Within vdW-DF3-opt1, CsCN (Pmmn, no. 59) is found to have a formation enthalpy of -0.36 eV atom⁻¹. In the lab, CsCN (Pm-3m) shows a formation enthalpy of -121 kJ/mol (298.15 K).
W2MoSi5C8 (R3m) was studied in r2SCAN, where its formation enthalpy equals 0.09 eV atom⁻¹.
Within PBEsol, Co3RhAl4 (Im-3m) is found to have a formation enthalpy of -0.72 eV atom⁻¹.
AlCa₂Ba (Cmcm, no. 63) was studied in r2SCAN, where its formation enthalpy equals -0.12 eV atom⁻¹.